First-principles data

Crystal	System	Functional	Remark	Result
tetragonal (P42/nmc) ZrO2 with Sb on 12.5% of the cation sites and compensating vacancies on 3.12% of the O sites	stress-free, one quasi-random Zr28Sb4O62 cell	LDA	not checked against measurements; the tetragonal cell is distorted, and is tetragonal only on average	one third of the trace of the optical dielectric tensor 5.80
gas-phase ion-pair formation e⁻ + SnMe2Br → SnMeBr⁺ + CH3⁻ + e⁻	-	ωB97M-V//ωB97X-D3(BJ)	not checked against measurements	thermochemical threshold at 0 K 9.77 eV
decomposition of adsorbed CH2CH to adsorbed C2H2 and adsorbed H on the nitrogen-terminated (10-11) face of ε-TaN	-	r²SCAN+rVV10//rev-vdW-DF2	not checked against measurements	reaction energy with each species adsorbed separately -0.91 eV
polar orthorhombic (Pca21) HfO2 with Si on 6.25% of the cation sites	(001) film at -1% biaxial strain, one quasi-random Hf30Si2O64 cell, uniform polarization reversal through the tetragonal structure	HSE06 on r²SCAN+rVV10 geometries	the tetragonal structure is distorted	calculated E_gap (at the transition state) 6.1 eV
ZrO2, polar orthorhombic Pca21 structure, O sublattice 3.12% vacant with no charge compensation	(111) film at 0% biaxial strain, Zr32O62 cell	r²SCAN+rVV10	not checked against measurements	a lattice parameter 5.266 Å; b 5.062 Å; c lattice parameter 5.064 Å
2,2,6,6-tetramethyl-3,5-heptanedione (enol) adsorbed on amorphous SiO2 with 2.1 OSiMe3 and 2.1 OH per nm²	coverage 0.69 per nm², intact	rev-vdW-DF2//r²SCAN+rVV10	not checked against measurements; distant slab atoms move, so it may depend on the cell's size; one small patch, and a learned potential made the glass; the surface is metastable, as it has a lower form; at best metastable, as a reacted form is lower in r2SCAN+rVV10	binding energy to the surface (negative if bound) -0.77 eV
gaseous MoBr3	10 Pa in 100 Pa of N2	unimolecular rate theory on ωB97M-V//PBE0-D3(BJ)	this method missed its lab check on main-group rates	log₁₀ k_uni,tot (s⁻¹), upper bound for one-step decomposition at T = 100 °C -28.9; log₁₀ k_uni,tot (s⁻¹), upper bound for one-step decomposition at T = 200 °C -20.2; log₁₀ k_uni,tot (s⁻¹), upper bound for one-step decomposition at T = 300 °C -14.6; log₁₀ k_uni,tot (s⁻¹), upper bound for one-step decomposition at T = 400 °C -10.8
gaseous WH(O)(OH)Cl2	-	ωB97X-D3(BJ)	-	dipole moment 3.17 D